[r²SCAN+rVV10] a-GeS2, one HCl molecule, at the TS, bottleneck of one cell, d(center–nearest atom) = 2.34 Å in the unperturbed host, guest–host d_min = 2.69 Å for H···S (remark: a learned potential made the glass; for the intact gas, which may also react with the glass; the top is approximate, as no saddle converged): net Bader charge on the molecule = -0.01 e, molecular bond length d = 1.284 angstrom, maximum atomic displacement of the glass = 1.21 angstrom, E_strain (glass) = 0.49 eV
[r²SCAN+rVV10] a-CaMgSi2O6, one H2O molecule, at one cell's bottleneck, in a ring of 4 Ca, 1 Si and 5 O atoms, centred 1.83 Å from the nearest atom of the undisturbed glass, closest contact H to O 1.47 Å, at the transition state (remark: a learned potential made the glass; bonds of the glass change; for the intact gas, which may also react with the glass): net Bader charge on the molecule = -0.06 e, length of the molecule's longest bond = 1.012 angstrom, maximum atomic displacement of the glass = 0.70 angstrom, E_strain (glass) = 1.20 eV
[r²SCAN+rVV10] a-GeSe2, one H2 molecule, most favorable site in one cell, center to nearest glass atom 3.24 Å before insertion, shortest contact after insertion 3.01 Å for H–Se, no thermal motion (remark: a learned potential made the glass): net Bader charge on the molecule = -0.02 e, molecular bond length d = 0.749 angstrom, maximum atomic displacement of the glass = 0.06 angstrom, E_strain (glass) = 0.00 eV
[r²SCAN+rVV10] amorphous SiO_x network with stoichiometry x = 1.75 (represented by Si40O70), one triplet O2 molecule, site of lowest insertion energy in one supercell, nearest atom of the unperturbed glass 3.24 Å from its center, tightest contact O–O 3.17 Å, thermal motion neglected (remark: the glass is a bond-switching model; the search can miss sites where the gas takes an electron or reacts): net Bader charge on the molecule = -0.01 e, proportion of the isolated molecule's spin that remains localised on it = 0.99, molecular bond length d = 1.225 angstrom, maximum atomic displacement of the glass = 0.03 angstrom, E_strain (glass) = 0.00 eV
[r²SCAN+rVV10] amorphous ZrSiO4, one H2O molecule, at one cell's bottleneck, in a ring of 1 Zr, 6 Si and 7 O atoms, centred 1.88 Å from the nearest atom of the undisturbed glass, closest contact H to O 1.92 Å, at the transition state (remark: a learned potential made the glass; for the intact gas, which may also react with the glass; a lower path may be missing): net Bader charge on the molecule = 0.00 e, length of the molecule's longest bond = 0.981 angstrom, maximum atomic displacement of the glass = 0.81 angstrom, E_strain (glass) = 0.88 eV
[r²SCAN+rVV10] a-As2Se3, one CO2 molecule, most favorable site in one cell, center to nearest glass atom 2.96 Å before insertion, shortest contact after insertion 3.15 Å for O–As, no thermal motion (remark: a learned potential made the glass): net Bader charge on the molecule = -0.08 e, length of the molecule's longest bond = 1.171 angstrom, maximum atomic displacement of the glass = 0.61 angstrom, E_strain (glass) = 0.04 eV
[r²SCAN+rVV10] a-In2O3, one H2O molecule, most favorable site in one cell, center to nearest glass atom 2.03 Å before insertion, shortest contact after insertion 1.31 Å for H–O, no thermal motion (remark: a learned potential made the glass; bonds of the glass change; for the intact gas, which may also react with the glass; the energy may include a settling of the glass): net Bader charge on the molecule = -0.06 e, length of the molecule's longest bond = 1.073 angstrom, maximum atomic displacement of the glass = 0.47 angstrom, E_strain (glass) = 0.66 eV
[r²SCAN+rVV10] regular-density glassy SiO2 (structure created by bond switching), one HCl molecule, at one cell's bottleneck, in a ring of 7 Si and 7 O atoms, centred 2.27 Å from the nearest atom of the undisturbed glass, closest contact H to O 1.92 Å, at the transition state (remark: the glass is a bond-switching model; the top is approximate, as no saddle converged): net Bader charge on the molecule = 0.00 e, molecular bond length d = 1.284 angstrom, maximum atomic displacement of the glass = 0.39 angstrom, E_strain (glass) = 0.48 eV